Computed values

1. P_Si substitutional defect at the (112) symmetric [11̄0]-tilt grain boundary in C11b MoSi₂, substituting for Si 2.8 Å from the boundary plane, one solute atom per 0.82 nm²: r²SCAN (remark: not checked against measurements) segregation energy from a substitutional site in bulk MoSi2 (negative if bound) -0.10 eV